Calculated properties

| Compound | Case | Theory | Bond distance of the new Hf-O bond in the product state [Å] |
|---|---|---|---|
| α-cristobalite SiO2(101) with 4.9 single silanols per nm² | reaction O-H* + Hf(MeCp)2Me(OMe) → O-Hf(MeCp)2Me* + MeOH (first ligand exchange), 1.63 nm² cell | r2SCAN+rVV10 | 2.01 |